formula  case  functional  remark  result
Sn segregated at the Σ9 (114)[11̄0] symmetric tilt grain boundary in bcc Mo  substitutional at the most open Mo site, one solute per 0.84 nm²  DFT-r2SCAN  this method missed its lab check  energy change on moving the solute from a substitutional site in bulk Mo to the segregation site -1.23 eV
Cl at the Mo(110)/TiN(001) coincidence interface  substituting on the most open Mo site, one solute atom per 0.84 nm², matched at 12:10 surface cells, rotated by 26.2°, TiN strained by -1.9% and -4.1%  DFT-r2SCAN  not checked against measurements; an idealized interface, with no sites tried inside the TiN  energy change on moving the solute from a substitutional site in bulk Mo to the segregation site -2.69 eV
tantalum at the coincidence-lattice interface between Mo(110) and the Si-terminated (111) face of cubic 3C-SiC  areal solute density 1/0.84 nm⁻², commensurate 6:5 surface cells, θ = 19.5°, ε(SiC) = 2.3%, 0.2%  DFT-PBEsol  not checked against measurements; an idealized interface, with no sites tried inside the SiC  E_seg at the most favorable segregation site, relative to a substitutional site in bulk Mo (negative if bound) -0.07 eV
W at the Mo(110)/TaN(0001) coincidence interface with Ta-terminated WC-type TaN  substitution at the most compressed Mo site, coverage one solute per 1.05 nm², 15 and 14 surface cells matched, relative rotation 0.4°, TaN strained 1.4% and -0.7%  DFT-r2SCAN  not checked against measurements; an idealized interface, with no sites tried inside the TaN  energy change on moving the solute from a substitutional site in bulk Mo to the segregation site 0.00 eV
Cl at the Mo/β-Si₃N₄ coincidence phase boundary, (110) plane of Mo against (0001) plane of β-Si₃N₄  lowest-energy interstitial site, 1 solute per 1.05 nm², 15:2 surface-cell coincidence, twist 19.5°, Si₃N₄ strain 3.6% and 1.5%  DFT-r2SCAN  not checked against measurements; an idealized interface, with no sites tried inside the Si3N4  energy change on moving the solute from a substitutional site in bulk Mo to the segregation site -3.41 eV
Sn segregant at the O-terminated Mo(110)/SiO₂(0001) coincidence interface (SiO₂ as α-quartz)  Mo replaced by a solute atom 0.6 Å from the interface, coverage one solute per 1.19 nm², 17 and 6 surface cells matched, relative rotation 4.7°, SiO₂ strained -0.9% and -4.3%  DFT-r2SCAN  not checked against measurements; an idealized interface, with no sites tried inside the SiO2; the partner has distorted  energy change on moving the solute from a substitutional site in bulk Mo to the segregation site -0.30 eV
copper at the coincidence-lattice interface between the (110) face of Mo and the (0001) face of Ru  replacing one Mo atom 1.2 Å from the interface, one solute per 1.05 nm², 15:16 commensurate surface cells, twist angle 24.7°, in-plane strains of 3% and 0.9% in Ru  DFT-r2SCAN  not checked against measurements; an idealized interface, with no sites tried inside the Ru  energy change on moving the solute from a substitutional site in bulk Mo to the segregation site -0.33 eV
Ta at the coincidence interface of Mo(110) with bcc Ta(110)  one solute atom per 0.63 nm², matched at 9:8 surface cells, rotated by 19.5°, Ta strained by 1.1% and 1.1%  DFT-PBEsol  not checked against measurements; an idealized interface, with no sites tried inside the Ta; an atom of the conductor has entered the other material  E_seg at the most favorable segregation site, relative to a substitutional site in bulk Mo (negative if bound) 0.07 eV
Al segregated to the coincidence interface between Mo(110) and N-terminated wurtzite AlN(0001̄)  substitution at the most compressed Mo site, coverage one solute per 0.84 nm², 6 and 5 surface cells matched, relative rotation 19.5°, AlN strained 1.4% and -0.6%  DFT-r2SCAN  not checked against measurements; an idealized interface, with no sites tried inside the AlN  energy change on moving the solute from a substitutional site in bulk Mo to the segregation site 0.10 eV